Computed values

| Formula | Symmetry | Theory | Average distance between Ca and its 2 nearest neighbours [Å] |
|---|---|---|---|
| SrCa$_{4}$Bi$_{2}$O$_{2}$ | Pmm2, No. 25 | HSE06 hybrid DFT | 2.401 |
| Ba2CaSiO | C2/m | r2SCAN meta-GGA | 2.504 |